According to DD-PBE0 on HSE06 geometries, Si on Ge's site next to a vacancy of Ge in rutile GeO2 in P42/mnm (charge -2, spin 1, about C1 symmetry, nucleus: Ge with 6 O at 1.85 to 1.91 Å, 1.91 Å from the atom with the most spin) has an e²qQ/h of ⁷³Ge of 14.0 MHz and a net unpaired spin inside the atomic Voronoi polyhedron of -0.008 electrons.